First-principles data

SnSi3 (Pmmn), -1.5% uniaxial strain along [010] | WC | strain energy per atom: 2.047 meV/atom | axial stress under uniaxial loading (tensile positive): -1.861 GPa
Al3Ga5Se7Te (P3m1, #156), biaxially strained by -2.25% in the (0001) plane | rVV10 | strain energy per atom: 8.874 meV/atom | mean in-plane stress σ∥ (positive = tensile): -2.489 GPa
Al4As3Sb (Pmm2, #25), biaxially strained by +0.5% in the (001) plane | GFN1-xTB (tight binding) | strain energy per atom: 0.254 meV/atom | mean in-plane stress σ∥ (positive = tensile): 0.350 GPa
Se5SnZn4 (Imm2, #44), biaxially strained by -0.5% in the (001) plane | r2SCAN meta-GGA | strain energy per atom: 0.213 meV/atom | mean in-plane stress σ∥ (positive = tensile): -0.276 GPa
Cu2ZnGeTe4 (I-42m), -1.5% uniaxial strain along [100] | DFT (PBEsol) | strain energy per atom: 0.832 meV/atom | axial stress under uniaxial loading (tensile positive): -0.653 GPa
Ge3Si11 (R3m), +1.6% uniaxial strain along [1-100] | GFN1-xTB (tight binding) | strain energy per atom: 2.058 meV/atom | axial stress under uniaxial loading (tensile positive): 1.842 GPa
O8ScV2Y (I-4, #82), biaxially strained by +0.75% in the (001) plane | PET-MAD-S 1.6 (machine-learned potential) | strain energy per atom: 1.123 meV/atom | mean in-plane stress σ∥ (positive = tensile): 2.130 GPa
CaCu2Pb2Sc (P-3m1, #164), biaxially strained by +0.5% in the (0001) plane | DFT (PBEsol) (remark: doubtful) | strain energy per atom: 0.144 meV/atom
MoS4W (P-6m2, #187), uniaxially strained by -2% along [11-20] | r2SCAN+D3(BJ) | strain energy per atom: 5.591 meV/atom | axial stress under uniaxial loading (tensile positive): -4.990 GPa
wolframite-type scandium tantalate, uniaxially strained by -3% along [010] | PET-OMat-S (machine-learned potential) | strain energy per atom: 5.902 meV/atom | axial stress under uniaxial loading (tensile positive): -5.285 GPa
Al2SrTe4 (I422, #97), biaxially strained by -2.25% in the (001) plane | DFT (PBEsol) | strain energy per atom: 5.740 meV/atom | mean in-plane stress σ∥ (positive = tensile): -1.318 GPa
Ge4Ni2Pd (R-3m, #166), biaxially strained by +4.5% in the (0001) plane | PET-OMat-S (machine-learned potential) | strain energy per atom: 38.23 meV/atom | mean in-plane stress σ∥ (positive = tensile): 7.799 GPa